formula & symmetry & method & result \\
\hline
C18H12Br2O2 & P21 & r²SCAN+rVV10 & m$_h$* (3° from a) 3.5 m_e; m$_h$* along b 12 m_e; hole effective mass at 3 degrees from the direction perpendicular to the ab plane 17 m_e \\
ZnHoAsO & P4/nmm, no. 129 & r2SCAN & n(Ho 5d) per atom summed over filled states 1.4; band center ε_5d − E$_{VBM}$ of occupied Ho states -4.71 eV; n(Zn 3d) per atom summed over filled states 10; band center ε_3d − E$_{VBM}$ of occupied Zn states -7.59 eV; n(As 4s) per atom summed over filled states 1.7; band center ε_4s − E$_{VBM}$ of occupied As states -10.91 eV \\